We ran PBEsol on Al substituting for Ni at the Σ3 (111)[1-10] symmetric tilt grain boundary in NiAl with the CsCl structure (antisite coverage of 1 atom per 0.57 nm²) (remark: not checked against measurements) and found that its E_seg at the most stable segregation site, relative to a substitutional site in bulk NiAl (negative if bound) is -0.71 eV.